Simulation summary

N-vacancy center plus extra H in the near-interface region of the Si3N4/Si(001) structure, at a depth of 2.1 Å in amorphous Si3N4 from interface 1
functional: hybrid DFT (HSE06)
remark: one site in one model; one charge is only metastable; the passivant doesn't stay bonded at the defect; the defect moves or rebonds away from this site; this method missed its lab check
thermodynamic transition level ε(+2/+1) relative to the Si valence band maximum: 1.20 eV

wurtzite AlN, Ru at the Al position, charge 0, spin 1/2, about C1 symmetry, nucleus: Al with 4 N at 1.84 to 1.89 Å, 3.21 Å from the atom with the most spin
functional: hybrid DFT (HSE06)
²⁷Al nuclear quadrupole coupling constant (NQCC): -2.43 MHz
quadrupolar asymmetry parameter η_Q: 0.33
net unpaired spin inside the atomic Voronoi polyhedron: 0.016 electrons
l = 0 projected spin population in the atom's PAW sphere: 0.002 electrons
site-projected net spin of p character (PAW sphere): 0.003 electrons
d-orbital spin population in the atom's PAW sphere: 0.004 electrons

(101)-oriented alpha-cristobalite SiO2 with 4.9 Q3 Si-OH surface sites per nm², those unreacted O-H bonds that were held in place (5 per cell) around the step O-MoCl4* + SiH4 → O-MoHCl3* + SiH3Cl (earlier: MoCl5 binds at O-H and loses Cl as HCl), in-plane cell area of 1.6 nm²
functional: finite-field PBEsol
remark: not checked against measurements; each bond is taken as a local mode
sum of the infrared intensities of their stretching vibrations before the step, for light polarized along the surface normal: 46 km/mol

CH3CCH3(a) → CH3CCH2(a) + H(a) on the Al-terminated (100) face of NiAl
functional: harmonic transition-state theory on rev-vdW-DF2
remark: this method missed its lab check on barriers
base-10 logarithm of the forward reaction rate constant in s⁻¹ at 200 °C: 4.4
base-10 logarithm of the forward reaction rate constant in s⁻¹ at 300 °C: 5.9
base-10 logarithm of the forward reaction rate constant in s⁻¹ at 400 °C: 7.0
log10 of the reverse rate constant in s⁻¹ at 300 °C, per site at unit coverages: 1.9

Hf(NMe2)4 adsorbed on Ge(100)-(2×1), with one SH and one H on each dimer, and every SH on the same side of the row, molecularly adsorbed at 0.78 per nm²
functional: ωB97M-V//r2SCAN+rVV10
remark: not checked against measurements; at best metastable, as a reacted form is lower in r2SCAN+rVV10
E_ad (negative values indicate attraction to the surface): -0.88 eV

monoclinic P21/c ZrO2 co-doped with Al (3.12%) and V (3.12%) on the cation sublattice, zero external stress, random alloy modelled by one Zr30AlVO64 SQS
functional: DFT (r2SCAN)
remark: not checked against measurements
tr(ε_∞)/3: 4.90

gas-phase abstraction step Ni(TMEDA)Cl2 + Cl → Ni(CH3N(CH3)CH2CHN(CH3)CH3)Cl2 + HCl, tmeda: tetramethylethylenediamine
functional: ωB97M-V//ωB97X-D3(BJ)
remark: this method missed its lab check on transition metals' reaction enthalpies; spin-contaminated
ΔH of reaction at 298 K: -56.1 kJ/mol
reaction free energy ΔG at 100 °C and 1 bar: -70.7 kJ/mol
reaction free energy ΔG at 200 °C and 1 bar: -74.3 kJ/mol
reaction free energy ΔG at 300 °C and 1 bar: -77.9 kJ/mol
reaction free energy ΔG at 400 °C and 1 bar: -81.4 kJ/mol

gaseous IrCp(C2Me2), name: (2-butyne)(cyclopentadienyl)iridium
functional: binary-encounter-Bethe (BEB) theory on G0W0 levels//ωB97X-D3(BJ)
remark: not checked against measurements
k_ion (Maxwellian electrons, k_BT = 2 eV): 2e-15 m³/s
k_ion (Maxwellian electrons, k_BT = 3 eV): 1.2e-14 m³/s
k_ion (Maxwellian electrons, k_BT = 5 eV): 5.8e-14 m³/s
k_ion (Maxwellian electrons, k_BT = 10 eV): 2.5e-13 m³/s

(NH2 + H)/Si(100)-(2×1) (one pair per dimer, all NH2 on one side of the row), C atom (bonded to 3 H and C; one of 3 alike) of intact adsorbed AlEt3, at a coverage of 0.85/nm²
functional: r2SCAN ΔSCF on r2SCAN+rVV10 geometries
remark: not checked against measurements
shift in carbon 1s binding energy from that of carbon bonded to 3 H and one C in the gas-phase AlEt3 monomer: -1.82 eV
initial-state C 1s CLS vs. C bonded to 3 H and C in gas-phase AlEt3: -0.57 eV
CLS_FS of C 1s with respect to C bonded to 3 H and C in gaseous AlEt3: -1.25 eV

the reaction HCOOH* → CHOH* + O* on Mo(321) precovered with 3.0 (CH3)3CN per nm², 1.67 nm² cell
functional: RPBE//rev-vdW-DF2
remark: not checked against measurements; the layer rearranges into a lower form than its reference; the layer has a lower arrangement that the search missed; the search may have missed a lower arrangement of the layer
energy of reaction with all species adsorbed separately: -1.21 eV

amorphous Ga-Zn oxide (Ga:Zn = 1:2), Ga atom (bonded to 4 O at 1.83 to 1.93 Å), defect-free, quenched sample 7
functional: DFT (r2SCAN)
remark: such values missed their lab check; a learned potential made the glass
⁷¹Ga quadrupole coupling constant (C_Q): 11.6 MHz
η_Q: 0.55

Ru2Al3 (I4/mmm), K at the Al position, most favorable crystallographically distinct site
functional: RPBE on r2SCAN geometries
remark: not checked against measurements
dissolution energy of K with elemental bulk K and Al as reference states: 6.70 eV